First-principles data

Compound  System  Method  Remark  Result
interstitial H near the interface of orthorhombic HfO2(100) on amorphous SiO2  3.5 Å into the orthorhombic HfO2 from interface 1, bonded to 1 O at charge +1, bonded to 3 Hf at charge -1, Fermi level at the VBM of orthorhombic HfO2, against H2 molecules  HISS  one site in one model; the H stays a proton, with its electrons on the stack's own atoms; not checked against measurements  formation energy (charge 0) 2.99 eV
N dopant at the O site of amorphous In-Ga-O with cation ratio In:Ga = 1:5  O site with O–Ga bonds of 1.84, 1.91 and 1.95 Å before defect formation, ε_F at the CBM, μ = ½E(N2) and ½E(O2)  HSE06 (relaxed in HSE06)  a learned potential made the glass; not checked against measurements, and a related check on crystals missed; one site in one model  formation energy (charge +1) 5.87 eV; formation energy (charge 0) 4.49 eV; formation energy (charge -1) 3.15 eV